First-principles data

At the DFT (PBE) level, Au4Co2Fe (R-3m) shows an electronic DOS in a window of about ±0.2 eV centered on the Fermi energy of 1.060 states/eV per atom, a spin polarisation in the vicinity of the Fermi level of -72.75 % and a highest spin magnetic moment among all atomic sites of 2.925 μB.
According to DFT-LDA, bcc iron (ε = +2.4% along [001], all other strain components zero) has an electronic DOS in a window of about ±0.2 eV centered on the Fermi energy of 0.986 states/eV per atom, an average vF of 4.000 10⁵ m/s, a spin polarisation in the vicinity of the Fermi level of 44.85 % and a highest spin magnetic moment among all atomic sites of 2.150 μB. Experiment gives unstrained Fe (Im-3m) an ordered moment of 2.2 μB (for Fe, polarized neutron diffraction).
According to TPSS, AlAuLu2Se5 (P3m1) has an electronic DOS in a window of about ±0.2 eV centered on the Fermi energy of 0.152 states/eV per atom.
According to DFT-LDA, PdS (Fm-3m) has an electronic DOS in a window of about ±0.2 eV centered on the Fermi energy of 0.571 states/eV per atom and an average vF of 8.871 10⁵ m/s.
According to r2SCAN meta-GGA, Co3Ru (C2/m) has an electronic DOS in a window of about ±0.2 eV centered on the Fermi energy of 0.724 states/eV per atom, an average vF of 3.660 10⁵ m/s, a spin polarisation in the vicinity of the Fermi level of -24.42 % and a highest spin magnetic moment among all atomic sites of 1.959 μB.
According to DFT (PBEsol), Mo4W2TaTi (R-3m) has an electronic DOS in a window of about ±0.2 eV centered on the Fermi energy of 0.612 states/eV per atom.
At the LAK level, NbZrHfN3 (Imm2) (uniaxial [100] strain of -1%) shows an electronic DOS in a window of about ±0.2 eV centered on the Fermi energy of 0.305 states/eV per atom.
According to r²SCAN+D3(BJ), CuPt-ordered Ga2AsSb (biaxial ε∥ = -0.75%, (0001) plane) has an electronic DOS in a window of about ±0.2 eV centered on the Fermi energy of 0.010 states/eV per atom.
At the DFT (PBE) level, Al4AgNiCo2 (Pmmm) (uniaxial [100] strain of -1.5%) shows an electronic DOS in a window of about ±0.2 eV centered on the Fermi energy of 0.394 states/eV per atom, a spin polarisation in the vicinity of the Fermi level of 9.17 % and a highest spin magnetic moment among all atomic sites of 0.547 μB.
At the DFT (PBE) level, SnInCu (P3m1) (lattice fixed to that of AgInSn) shows an electronic DOS in a window of about ±0.2 eV centered on the Fermi energy of 0.482 states/eV per atom and an average vF of 9.205 10⁵ m/s.
According to r2SCAN meta-GGA, NiPt (Pm-3m) has an electronic DOS in a window of about ±0.2 eV centered on the Fermi energy of 1.389 states/eV per atom and an average vF of 3.770 10⁵ m/s.
At the vdW-DF-C09 level, NiFeB2 (Amm2) (uniaxial [010] strain of +2%) shows an electronic DOS in a window of about ±0.2 eV centered on the Fermi energy of 0.460 states/eV per atom, an average vF of 2.999 10⁵ m/s, a spin polarisation in the vicinity of the Fermi level of 3.61 % and a highest spin magnetic moment among all atomic sites of 0.959 μB.
According to r2SCAN meta-GGA, antiperovskite GaCr3N (Pm-3m) (biaxial ε∥ = -2.4%, (001) plane) has an electronic DOS in a window of about ±0.2 eV centered on the Fermi energy of 0.873 states/eV per atom, an E_strain of 24.54 meV/atom and an average of the two in-plane principal stresses (tension taken as positive) of -15.79 GPa.
At the r2SCAN meta-GGA level, LiZr (P4/nmm) shows an electronic DOS in a window of about ±0.2 eV centered on the Fermi energy of 0.604 states/eV per atom and an average vF of 2.977 10⁵ m/s.
At the DFT (PBE) level, Ni3IrGeSi3 (Pm) shows an electronic DOS in a window of about ±0.2 eV centered on the Fermi energy of 0.290 states/eV per atom.
According to DFT (PBEsol), SnCr3P (P-421m) (remark: doubtful) has an electronic DOS in a window of about ±0.2 eV centered on the Fermi energy of 0.643 states/eV per atom, a spin polarisation in the vicinity of the Fermi level of 34.37 % and a highest spin magnetic moment among all atomic sites of 2.105 μB.